Compound & Symmetry & Method & Result \\
\hline
Ba₂RhZn & #194 & r²SCAN+rVV10 & shear modulus 5.1 GPa; Young's modulus 14.3 GPa; Poisson ratio 0.39; density 5.09 g/cm³; hydrostatic bulk modulus 19.2 GPa; universal anisotropy index 8.1 \\
PdAu2Sn4 & C2/m & r2SCAN & permittivity at 633 nm (ε1) -16; permittivity at 633 nm (ε2) 28 \\
Sc₇AsS₅ & #63 & r2SCAN & shear modulus 56.1 GPa; Young's modulus 142 GPa; Poisson ratio 0.27; density 3.81 g/cm³; hydrostatic bulk modulus 102 GPa; universal anisotropy index 0.29 \\
Ni₅Si & #65 & r2SCAN & bulk modulus 228 GPa \\
ZrNiAs2 & P4/nmm & r2SCAN & resistivity times mean free path along worst axis 40.4 ×10⁻¹⁶ Ω m² \\
Ba₈Sb₅H & #82 & r²SCAN+rVV10 & energy above hull 46 meV/atom; cohesive energy 3.65 eV/atom; density 5.07 g/cm³; formation energy with spin-orbit coupling -1.211 eV/atom \\
ScZrSe₃ & #12 & r2SCAN & wavelength (dip in reflectance) 700 nm; reflectance (dip in reflectance) 20 % \\
Fe2Ni3Rh3 & Pmmm & r2SCAN & mean Bader charge (Fe) 0.66 e; mean Bader charge (Ni) -0.01 e; mean Bader charge (Rh) -0.44 e \\
PdC10N2H8Br2Cl2 & P-1 & r²SCAN+rVV10 & shear modulus 6.2 GPa; Young's modulus 16.1 GPa; Poisson ratio 0.30; density 2.41 g/cm³; hydrostatic bulk modulus 11.4 GPa; universal anisotropy index 6.4 \\
Mg₂MnGa₃ & #63 & r2SCAN & bulk modulus 63 GPa \\
Cs2ZrCl6 & Fm-3m & r²SCAN+rVV10 shifted to the HSE06 gap & onset of direct absorption at 10 per μm 5.21 eV; direct absorption at 589 nm 0.00 per μm; efficiency of an ideal solar cell 0.5 μm thick by direct absorption 0.0 % \\
MnSiF₆ & #14 & r²SCAN+U & nearest neighbours (Si–F) 1.69 Å; nearest neighbours (Mn–F) 2.12 Å \\